{"formula": "Y3Ru3Zn8", "sg": "C2/m", "xc": "SG4", "density of electronic states g(E) within roughly 0.4 eV on either side of the Fermi level [states/eV per atom]": 0.614}
{"formula": "ordered HfSnS2.5Te1.5", "sg": "Cm, No. 8", "case": "V_Te[0] (4-fold site), 36-site supercell", "xc": "DFT-PBEsol", "remark": "doubtful: the average over energy may be far from the value at the Fermi level itself, and can even change the other way", "density of electronic states g(E) within roughly 0.4 eV on either side of the Fermi level [states/eV per atom]": 0.234}
{"formula": "intermetallic YCu4Ga2", "sg": "I4/mmm, No. 139", "xc": "vdW-DF-C09", "density of electronic states g(E) within roughly 0.4 eV on either side of the Fermi level [states/eV per atom]": 0.326}
{"formula": "intermetallic La4AgZn2Al", "sg": "R-3m, No. 166", "case": "Si_Al, sublattice concentration 1/4", "xc": "DFT-HSE06", "density of electronic states g(E) within roughly 0.4 eV on either side of the Fermi level [states/eV per atom]": 0.771}
{"formula": "ScRu6P4", "sg": "P-6m2", "case": "neutral H interstitial, 33-atom cell", "xc": "DFT-r2SCAN", "density of electronic states g(E) within roughly 0.4 eV on either side of the Fermi level [states/eV per atom]": 0.392}
{"formula": "ScTaS4", "sg": "P2/m", "case": "P substituting for S (next to 2 Sc and 1 Ta), 1 in 16", "xc": "rev-vdW-DF2", "density of electronic states g(E) within roughly 0.4 eV on either side of the Fermi level [states/eV per atom]": 0.250}
{"formula": "intermetallic Co3Cu4Al", "sg": "P3m1, No. 156", "case": "Pt_Co (site 2 of 3), x_Pt = 8.33%", "xc": "TASK", "density of electronic states g(E) within roughly 0.4 eV on either side of the Fermi level [states/eV per atom]": 0.508, "near-E_F spin polarization [%]": -52.90, "net spin magnetic moment per cell [μ_B]": 21.11, "largest single-site spin moment (m_max) [μ_B]": 1.969}
{"formula": "MgZr3Pd12", "sg": "P4/mmm", "case": "neutral Pd vacancy (site 1 of 5), 32-atom cell", "xc": "DFT-r2SCAN", "density of electronic states g(E) within roughly 0.4 eV on either side of the Fermi level [states/eV per atom]": 0.273}
{"formula": "zirconium telluride ZrTe3", "sg": "P21/m, No. 11", "case": "Ti_Zr, sublattice concentration 1/8", "xc": "optB88-vdW", "density of electronic states g(E) within roughly 0.4 eV on either side of the Fermi level [states/eV per atom]": 0.309}
{"formula": "intermetallic La3Pd8Cu", "sg": "Cm, No. 8", "case": "V_La[0] (next to 4 La and 12 Pd), 36-site supercell", "xc": "DFT-r2SCAN", "density of electronic states g(E) within roughly 0.4 eV on either side of the Fermi level [states/eV per atom]": 0.462}
{"formula": "intermetallic SrPd4Bi2", "sg": "I4/mcm, No. 140", "case": "Au_Pd, x_Au = 6.25%", "xc": "r2SCAN+SOC", "density of electronic states g(E) within roughly 0.4 eV on either side of the Fermi level [states/eV per atom]": 0.490}
{"formula": "aluminum hafnium zirconium carbide Al4Hf2ZrC6", "sg": "R3m, No. 160", "case": "Si_C (site 2 of 6), sublattice concentration 1/24", "xc": "DFT-PBEsol", "density of electronic states g(E) within roughly 0.4 eV on either side of the Fermi level [states/eV per atom]": 0.132}
{"formula": "ordered Hf0.25Zr0.75Sb0.5P0.5", "sg": "P3m1, No. 156", "case": "V_Zr[0] (site 1 of 3), 32-site supercell", "xc": "rev-vdW-DF2", "density of electronic states g(E) within roughly 0.4 eV on either side of the Fermi level [states/eV per atom]": 0.465}
{"formula": "intermetallic Zr5GaSn2", "sg": "C2/c, No. 15", "case": "V_Zr[0] (6-fold site), 32-site supercell", "xc": "DFT-HSE06", "density of electronic states g(E) within roughly 0.4 eV on either side of the Fermi level [states/eV per atom]": 0.754}
{"formula": "intermetallic Hf2TaIr", "sg": "P4/mmm, No. 123", "xc": "r2SCAN+SOC", "density of electronic states g(E) within roughly 0.4 eV on either side of the Fermi level [states/eV per atom]": 0.789}
{"formula": "PtGaGe", "sg": "F-43m", "case": "Cu substituting for Pt, 1 in 8", "xc": "DFT-PBEsol", "density of electronic states g(E) within roughly 0.4 eV on either side of the Fermi level [states/eV per atom]": 0.297}